DFT results

When interstitial Tm in TmOI (P4/nmm) is calculated with r2SCAN+rVV10 with HSE06 band edges (remark: 4f levels left out), the ε(-1/0) − E_v is 3.75 eV and the E_c − ε(-1/0) is 0.53 eV.
We ran DFT-HSE06 on hydrogen in an interstitial position in NaGaO2 (No. 33) and found that its ε(-1/+1) − E_v is 4.28 eV and its E_c − ε(-1/+1) is 0.38 eV.
When Al on Mg's site in MgHgSn2As4 (I-4) is calculated with DFT-HSE06 (remark: further charges may be stable), the ε(0/+1) − E_v is 0.46 eV and the E_c − ε(0/+1) is 0.00 eV.
When magnesium on the indium site in InTa(PO4)2(SO4) (No. 9) is calculated with r2SCAN with HSE06 band edges (remark: further charges may be stable), the ε(-1/0) − E_v is 1.93 eV and the E_c − ε(-1/0) is 3.12 eV.
We ran DFT-HSE06 on hydrogen in an interstitial position in TlCuThSe3 (No. 63) and found that its ε(-1/+1) − E_v is 0.97 eV and its E_c − ε(-1/+1) is 1.29 eV.
When the beryllium self-interstitial in CdBeS2 (No. 122) is calculated with DFT-HSE06 (remark: further charges may be stable), the ε(0/+2) − E_v is 2.71 eV and the E_c − ε(0/+2) is 0.82 eV.
When lithium on the magnesium site in MgZrN2 (No. 141) is calculated with r2SCAN with HSE06 band edges, the ε(-1/0) − E_v is 0.00 eV and the E_c − ε(-1/0) is 1.59 eV.
We ran r2SCAN+rVV10 with HSE06 band edges on hydrogen in an interstitial position in elpasolite Cs2NaErCl6 (remark: 4f levels left out) and found that its ε(-1/+1) − E_v is 3.76 eV and its E_c − ε(-1/+1) is 2.95 eV.
We ran DD-RSH-CAM on nitrogen on the oxygen site in Ba2LaTaO6 (No. 12) (site 8j at 0.04 0.27 0.31) and found that its ε(+2/+3) − E_v is 2.15 eV, its E_c − ε(+2/+3) is 4.16 eV, its ε(-1/0) − E_v is 2.96 eV and its E_c − ε(-1/0) is 3.35 eV.
When O vacancy in wurtzite BeO (P63mc) is calculated with PBE0 (remark: some electrons of v_O(-4) may be the host's own; v_O(-4) has rearranged away from the named sites; v_O(-4) may not be converged; the host may rearrange around v_O(-4)), the ε(-4/-2) − E_v is 9.23 eV.
When Co on Sc's site in Sc4C3 (I-43d) is calculated with r2SCAN with HSE06 band edges (remark: further charges may be stable), the ε(-1/0) − E_v is 0.09 eV, the E_c − ε(-1/0) is 0.92 eV, the ε(-2/-1) − E_v is 0.37 eV and the E_c − ε(-2/-1) is 0.64 eV.
When a terbium monovacancy in TbHo3S6 (No. 11) is calculated with DFT-HSE06 (remark: 4f levels left out), the ε(-1/+1) − E_v is 0.72 eV, the E_c − ε(-1/+1) is 1.17 eV, the ε(-3/-1) − E_v is 1.04 eV and the E_c − ε(-3/-1) is 0.85 eV.
We ran DFT-HSE06 on Al on Hf's site next to Si on Hf's site in HfO2 (Pca21) (remark: the host may rearrange around Al_Hf–Si_Hf(+1)) and found that its ε(0/+1) − E_v is 0.85 eV and its E_c − ε(0/+1) is 5.23 eV.
When antisite magnesium on the gallium sublattice in MgGaF5 (No. 20) is calculated with r2SCAN with HSE06 band edges (remark: further charges may be stable), the ε(-1/0) − E_v is 3.39 eV and the E_c − ε(-1/0) is 4.94 eV.
We ran PBE0 on the complex formed by nitrogen on the oxygen site and an oxygen monovacancy in A-type La2O3 (remark: N_O–v_O(+7) has rearranged away from the named sites; N_O–v_O(+7) may not be converged; N_O–v_O(+6) has rearranged away from the named sites; N_O–v_O(+6) may not be converged; a level of N_O–v_O may be missing) and found that its ε(+6/+7) − E_v is 1.15 eV.
We ran DFT-HSE06 on C on P's site in RhSbP (P21/c) and found that its ε(-1/0) − E_v is 0.00 eV and its E_c − ε(-1/0) is 0.73 eV.
We ran r2SCAN with HSE06 band edges on F on S's site in SrSc2S4 (Pnma) (site 4c at 0.09 0.25 0.57) and found that its ε(0/+1) − E_v is 2.30 eV and its E_c − ε(0/+1) is 0.03 eV.
When C on Sb's site in ZnAlSbTe (R3m) is calculated with DFT-HSE06, the ε(-1/0) − E_v is 0.05 eV and the E_c − ε(-1/0) is 2.00 eV.
We ran r2SCAN with HSE06 band edges on fluorine on the sulfur site in kesterite Ag2ZnGeS4 and found that its ε(-1/+1) − E_v is 1.39 eV and its E_c − ε(-1/+1) is 0.77 eV.
We ran DD-RSH-CAM on nickel on the sodium site in Na3BP2 (No. 14) (site 4e at 0.26 0.71 0.18) and found that its ε(0/+1) − E_v is 2.14 eV and its E_c − ε(0/+1) is 1.13 eV.
When an iodine monovacancy in Ca8AsP3I4 (No. 166) (site 9d at 0.5 0 0.5) is calculated with DD-RSH-CAM, the ε(0/+1) − E_v is 1.67 eV, the E_c − ε(0/+1) is 1.08 eV, the ε(-1/0) − E_v is 2.55 eV and the E_c − ε(-1/0) is 0.20 eV.
We ran r2SCAN+rVV10 with HSE06 band edges on interstitial H in CsAgHfTe3 (P21/m) (remark: further charges may be stable) and found that its ε(-1/+1) − E_v is 0.19 eV and its E_c − ε(-1/+1) is 0.59 eV.
We ran r2SCAN with HSE06 band edges on promethium on the strontium site in cubic perovskite SrTiO3 (remark: further charges may be stable; The perfect crystal gains by a distortion that a defect or a carrier set off in another calculation, so it is probably unstable at 0 K, and these numbers are for the undistorted form; 4f levels left out) and found that its ε(0/+1) − E_v is 3.34 eV and its E_c − ε(0/+1) is 0.00 eV.
When an oxygen monovacancy in Hg2GeO4 (No. 70) is calculated with r2SCAN+rVV10 with HSE06 band edges (remark: further charges may be stable), the ε(0/+2) − E_v is 1.50 eV and the E_c − ε(0/+2) is 0.79 eV.
We ran DFT-HSE06 on holmium on the tellurium site in ZnMoTeO6 (No. 18) (remark: 4f levels left out) and found that its ε(-1/+1) − E_v is 1.37 eV and its E_c − ε(-1/+1) is 2.76 eV.
We ran r2SCAN with HSE06 band edges on O on As's site in LaAs2 (Cc) (site 4a at 0.2 0.38 0.1) and found that its ε(-1/+1) − E_v is 0.68 eV and its E_c − ε(-1/+1) is 0.37 eV.
We ran r2SCAN with HSE06 band edges on tin on the bismuth site in rhombohedral Ba2BiSbO6 and found that its ε(-1/+1) − E_v is 2.24 eV and its E_c − ε(-1/+1) is 0.63 eV.
We ran DFT-HSE06 on tin on the indium site in InN (No. 216) (remark: further charges may be stable) and found that its ε(0/+1) − E_v is 0.47 eV and its E_c − ε(0/+1) is 0.00 eV.
When chlorine on the oxygen site in trirutile-type MgTa2O6 (site 4f at 0.31 0.31 0) is calculated with DFT-HSE06 (remark: further charges may be stable), the ε(-1/+1) − E_v is 4.38 eV and the E_c − ε(-1/+1) is 0.02 eV.
We ran r2SCAN with HSE06 band edges on magnesium on the gallium site in GaAl3N4 (No. 6) (remark: further charges may be stable) and found that its ε(-1/0) − E_v is 0.99 eV and its E_c − ε(-1/0) is 3.94 eV.
When nitrogen on the oxygen site in BaZn2O3 (No. 71) (site 4j at 0.5 0 0.21) is calculated with DFT-HSE06, the ε(+2/+3) − E_v is 0.54 eV, the E_c − ε(+2/+3) is 2.61 eV, the ε(0/+2) − E_v is 0.82 eV, the E_c − ε(0/+2) is 2.33 eV, the ε(-1/0) − E_v is 1.12 eV and the E_c − ε(-1/0) is 2.03 eV.
We ran DFT-HSE06 on praseodymium on the strontium site in Sr2Zn2O2SeS (No. 156) (site 1a at 0 0 0) (remark: 4f levels left out) and found that its ε(0/+1) − E_v is 3.07 eV and its E_c − ε(0/+1) is 0.03 eV.